Calculated properties

When gaseous TiCl3(SH) is calculated with PBE0-D3(BJ), the molecular dipole moment is 0.84 D, the HOMO eigenvalue is -8.32 eV, the calculated HOMO–LUMO gap is 4.73 eV, the zero-point energy (ZPE) is 34.6 kJ mol⁻¹, the absolute entropy at 298 K (standard state) is 387 J/(mol K) and the harmonic wavenumber of the most intense infrared absorption is 498 1/cm.
When gaseous AuMe⁻ (doublet, anion of: methylgold) is calculated with ωB97X-D3(BJ), the net Hirshfeld charge on the Au atom is -0.59 e, the methyl ligand charge (Hirshfeld) is -0.41 e, the unpaired spin population on gold from Hirshfeld analysis is 0.80 and the Hirshfeld spin population ρs(CH₃) is 0.20.
We ran r2SCAN on r2SCAN+rVV10 geometries on a C atom (in CH3Cl2Si; bonded to 3 H and Si) of reacted SiMeCl3 (split into CH3Cl2Si (on Al and O) and Cl (on Al)) on pristine (0001) facet of α-phase Al2O3 (surface concentration Γ = 0.73 nm⁻²) (remark: other products may be lower) and found that its ground-state partial charge on C from Bader analysis is -0.89 e, its Bader charge on C in the core-hole state, including the charge of the hole is -1.49 e and its change in adsorbate Bader electron population from the ground state to the core-hole state (overestimates electron transfer) is 0.11.
When the etch step (*O)(*Si)(*SiH)SiH + HCl(g) → (*Si)(*SiH)SiHCl + *OH (HCl breaking the Si-O back bond; O inserted in one of its back bonds) on dimerized Si(100)-(2×1) with one terminal Si-H bond per dimer atom (in-plane cell area of 1.18 nm²) is calculated with r2SCAN+rVV10, the change in the slab's outward dipole per simulation cell on going from the unreacted surface to the saddle point is -0.25 e Å, the Hirshfeld charge on the reacting Si atom at the transition state is 0.20 e, the Hirshfeld charge on the reacting O atom at the transition state is -0.20 e, the Hirshfeld charge on the reacting Cl atom at the transition state is -0.17 e, the Hirshfeld charge on the reacting H atom at the transition state is 0.13 e and the μ⊥(products adsorbed) − μ⊥(initial surface) per cell, positive toward the vacuum is -0.13 e Å.
When the fourth transition state in the aqueous cleavage of the Si-O bond of SiF3-OSi(OH)3 (a cluster model of SiO2) by water (helped by H2SO4) (3 further explicit waters, etchant at 1 mol/L, its parts already together, associative path; at this point: Si-O breaks) is calculated with ωB97M-V/SMD//B3LYP-D4 (remark: the vibrations don't confirm a saddle), the Wiberg bond index of the Si–O bond to the leaving group is 0.07, the IAO atomic charge at the Si centre is 2.12 e and the partial charge on the leaving oxygen from intrinsic atomic orbital analysis is -0.90 e.
We ran r²SCAN on one Ca interstitial in carbon-doped oxide (SiCOH) with one in four bridges being CH2 (charge +2 e, most stable site in each amorphous cell, cell-averaged) (remark: the glass is a bond-switching model) and found that its QTAIM charge of Ca is 1.70 e and its total spin magnetic moment is 0 μ_B.
When wurtzite Al0.67Sc0.33N:Ge with 18.8% cation-site substitution and 6.25% of cation sites vacant for charge compensation (unstressed single-domain crystal, disorder represented by a single Al20Sc16Ge9N48 quasirandom cell) is calculated with HSE (remark: not checked against measurements), the e33 piezoelectric coefficient is 2.56 C/m², the e31 piezoelectric coefficient is -0.47 C/m², the e15 piezoelectric coefficient is -0.20 C/m² and the effective e31 of a clamped film is -1.98 C/m².
When the 14 non-hydroxyl O atoms (those within 4 Å of the defect) at interstitial H (charge -1; as a hydroxyl; nearest metals Ga at 2.4 Å, Zn at 2.6 Å, Zn at 2.6 Å, In at 2.8 Å and Ga at 2.9 Å) in amorphous In-Ga-Zn oxide (In:Ga:Zn = 2:2:1) is calculated with r²SCAN (remark: not checked against measurements; a learned potential made the glass; it may ionize in a larger cell; metals trap two of the electrons, and in HSE06 such forms are almost never as stable as charge +1; without the cell's charged background, about 0.2 eV higher per unit of positive charge), the average O 1s XPS binding-energy shift (initial-state approximation, referenced to the same atoms without the defect) is -0.01 eV.
When an N atom (bonded to 2 C and Si, and to Ti of the surface; one of 2 alike) of intact adsorbed SiH(NMe2)3 on pristine TiN(100) (surface concentration Γ = 0.86 nm⁻²) is calculated with PBEsol ΔSCF on r2SCAN+rVV10 geometries (remark: its lab check passed, but had no case like this; the hole is probably overscreened in this small cell), the N 1s core-electron binding energy (CEBE) from EF on a scale anchored to one measured line is 399.56 eV and the ΔBE(N 1s) vs. the substrate peak is 2.12 eV.
We ran rev-vdW-DF2 on the surface reaction CH3C(O)CC(CH3)O_ads → CH3C(O)CC(CH2)O_ads + H_ads on single-crystal Ir(211) (remark: this method missed its lab check; the barrier may be too low, as DFT didn't follow the whole path) and found that its barrier height from the adsorbed reactant to the transition state is 0.86 eV.
We ran r²SCAN on an oxygen interstitial (O_i) in cubic yttrium oxide in Ia-3, no. 206 (ground-state configuration in each charge state) (remark: not checked against measurements) and found that its E(0/-2) - E_VBM is 1.21 eV, its pressure coefficient of the (0/-2) charge transition level with respect to the valence band edge is 11 meV/GPa and its pressure coefficient of the energy separation from the (0/-2) level up to the CBM is 16 meV/GPa.
When an In atom (neighbours O at 2.05, 2.09, 2.13, 2.34 and 2.38 Å; nearest metal Ga at 3.18 Å; 2.23 Å from the defect) at an O vacancy (charge +1; the missing O was bonded to 2 In and 2 Ga; nearest metals Ga at 1.8 Å, Ga at 2.1 Å, In at 2.2 Å, In at 2.5 Å and Zn at 3.3 Å) in non-crystalline In–Ga–Zn oxide with [In]:[Ga]:[Zn] = 2:3:1 is calculated with HSE06 on r2SCAN geometries (remark: a learned potential made the glass; this form is never the stable one in HSE06), the s-projected atomic spin population (PAW sphere) is 0.006 electrons, the atomic p spin population (PAW sphere) is 0.004 electrons and the d-orbital spin population in the atom's PAW sphere is 0.002 electrons.
When Cl atom adsorbed on the Mo(321) surface is calculated with rev-vdW-DF2, the ΔE_ZPE upon adsorption is 0.03 eV, the net QTAIM charge on the adsorbate is -0.59 e, the change in work function due to adsorption of one adsorbate per 1.11 nm² is 0.17 eV and the highest-frequency harmonic mode of the adsorbate is 269 1/cm.
We ran r2SCAN + transition-state theory with r2SCAN vibrations on Ru2Si in Pnma (0.2 at.% excess Si) (remark: this method missed its lab check on diffusion in compounds; a lower path may exist) and found that its diffusion activation energy Q in the c direction at 300 °C for net transport of entire formula units (not tracer diffusion) is 2.87 eV, its log10 of the mass-transport (not tracer) diffusion coefficient of whole formula units in cm²/s at 100 °C along the c axis is -41.1, its log10 of the mass-transport (not tracer) diffusion coefficient of whole formula units in cm²/s at 300 °C along the c axis is -27.5, its log10 of the mass-transport (not tracer) diffusion coefficient of whole formula units in cm²/s at 400 °C along the c axis is -23.8, its c-axis Arrhenius prefactor of the net-transport diffusivity of formula units, non-tracer is 0.005 cm²/s and its diffusional activation volume, net transport of stoichiometric formula units rather than tracer, c direction is 0.94 atomic volumes.
When a Zn atom (neighbours O at 1.91, 1.94 and 1.95 Å; H at 1.70 Å; nearest metal In at 2.87 Å; 1.7 Å from the defect) at an O vacancy holding one H (charge -1; as H on metal; the missing O was bonded to 2 In and 2 Zn; nearest metals Zn at 1.9 Å, Zn at 2.0 Å, In at 2.2 Å, In at 2.4 Å and Zn at 3.3 Å) in a-InZnO (In:Zn = 1:2) is calculated with LAK ΔSCF on r2SCAN geometries (remark: not checked against measurements; a learned potential made the glass; it may ionize in a larger cell; metals trap two of the electrons, and in HSE06 such forms are almost never as stable as charge +1; without the cell's charged background, about 0.2 eV higher per unit of positive charge), the EB(Zn 2p) − ⟨EB(Zn 2p, defect-free film)⟩ is 0.12 eV.
We ran harmonic transition-state theory on RPBE//rev-vdW-DF2 on ScHCl2(ads) → ScCl2(ads) + H(ads) on Al3Sc(111) with mixed Al/Sc termination and found that its decadic logarithm of the forward rate coefficient in s⁻¹ at 200 °C is 11.8, its decadic logarithm of the forward rate coefficient in s⁻¹ at 300 °C is 12.0, its decadic logarithm of the forward rate coefficient in s⁻¹ at 400 °C is 12.2 and its 300 °C reverse rate constant per site at unit coverages, log10(k/s⁻¹) is 10.8.
When hafnium-site iron (FeHf) in tetragonal HfO2 (hafnium oxide) in P42/nmc, no. 137 is calculated with r²SCAN (remark: this charge state isn't settled), the nearest-neighbour Fe–O distance, charge state +2 is 1.68 Å, the displacement of Fe from the lattice site in charge state +2 is 0.02 Å, the nearest-neighbour Fe–O distance, charge state -3 is 2.19 Å, the displacement of Fe from the lattice site in charge state -3 is 0.22 Å, the nearest-neighbour Fe–O distance, charge state -4 is 1.91 Å and the displacement of Fe from the lattice site in charge state -4 is 1.36 Å.
When CO adsorbed on bare β-Ga2O3(010) (coverage 0.73 per nm², intact) is calculated with r2SCAN+rVV10 (remark: the surface is metastable, as it has a lower form; a bond of the surface opens), the net atoms-in-molecules (Bader) charge on the adsorbate is 0.09 e and the VL shift upon adsorption is 0.07 eV.
When O-vacancy defect in a-InGaZnO4 cooled at 270 K ps⁻¹ (site-averaged) is calculated with HISS + transition-state theory with r2SCAN prefactors (remark: a learned potential made the glass; not checked against measurements; in r2SCAN it would probably ionise first at most sites; a larger cell would probably lower r2SCAN's barrier at most sites), the log10(rate/s⁻¹) at T = 100 °C, vacancy migration by the lowest-barrier single hop, charge 0 is -11.1, the log10(rate/s⁻¹) at T = 250 °C, vacancy migration by the lowest-barrier single hop, charge 0 is -3.9 and the log10(rate/s⁻¹) at T = 400 °C, vacancy migration by the lowest-barrier single hop, charge 0 is 0.1.
When the isolated neutral Ca–Ni diatomic system (spin-polarized (unrestricted), lowest state found) is calculated with scalar-relativistic r2SCAN, the net number of unpaired spins at a separation of 1.1 Å is 0.00, the net number of unpaired spins at a separation of 1.2 Å is 0.00, the net number of unpaired spins at a separation of 1.3 Å is 0.00, the net number of unpaired spins at a separation of 1.4 Å is 0.00, the net number of unpaired spins at a separation of 1.5 Å is 0.00 and the net number of unpaired spins at a separation of 1.6 Å is 0.00.
When the reaction HF(g) → F(surface) + 1/2 H2(g) on Al(100) + 9.4 F/nm² (adsorbed on the bare surface) (cell area 1.27 nm²) is calculated with r2SCAN+rVV10 (remark: this method missed its lab check; a rebuilt layer, which a real surface needn't reach), the ΔEr averaged over coverage from 0 to this value is -1.97 eV.
We ran r²SCAN on Mn on Cu's site in Cu in Fm-3m (remark: the same calculation in PBEsol missed its lab check) and found that its Ω_rel is 3.5 Å³, its dE_f/dε for biaxial strain in the (111) plane, tension positive is -46 meV/% and its formation energy change per unit tensile strain under [100] uniaxial stress is -6 meV/%.
When a surface Ni atom (bonded to 4 Si, and to Xe of the adsorbate; 0.1 Å above the adsorbate-free surface's top heavy atom) beside reacted XeF2 (split into Xe (on Ni) and 2 × F (on Si)) on clean (010) face of orthorhombic NiSi (Pnma, shortest axis b) (surface concentration Γ = 0.89 nm⁻²) is calculated with PBEsol ΔSCF on r2SCAN+rVV10 geometries (remark: its lab check passed, but had no case like this; the thin slab distorts; the surface is metastable, as it has a lower form; other products may be lower), the ΔBE(Ni 2p3/2) vs. the substrate peak is -0.85 eV.
When a free-standing (211) film of 5 cation layers cut from antipolar orthorhombic (Pbca) Hf0.5Zr0.5O2 (indexed on a 10.0 × 5.2 × 5.1 Å cell, Hf and Zr in alternate planes, bare) is calculated with one-shot HSE06 on r2SCAN+rVV10 orbitals and geometries (remark: this method missed its lab check; the k-mesh can miss a band edge), the IE from the bulk valence band edge (higher-E_vac face) is 8.27 eV and the E_vac − E_VBM(bulk) on the side with the lower vacuum level is 8.22 eV.